Computed values

We ran RPBE on rescaled PBEsol geometries on the Fe solute atom at the (111) surface of platinum in Fm-3m (Fe substituting for a mid-terrace surface Pt atom on unreconstructed vicinal (332), close-packed B-type steps (triangular microfacet), terrace width 12.8 Å, one Fe per 8.3 Å of step) and found that its local magnetic moment on Fe is 3.3 μB. When iron replacing vanadium in vanadium aluminium carbide in P63/mmc is calculated with optB86b-vdW on r2SCAN geometries, the local magnetic moment on Fe is 1.30 μB. We ran RPBE on r2SCAN geometries on vacancy-assisted iron migration in tantalum(IV) carbide in Fm-3m (substituting for Ta, as a complex with a vacant Ta site) and found that its magnetic moment of Fe at the transition state is 1.96 μB. We ran PBEsol on r2SCAN geometries on interstitial Fe in NbSi2 in P6222 and found that its local magnetic moment on Fe is 0 μB. We ran RPBE on r2SCAN geometries on Fe on Ta's site in Ta in Im-3m and found that its local magnetic moment on Fe is 0.65 μB.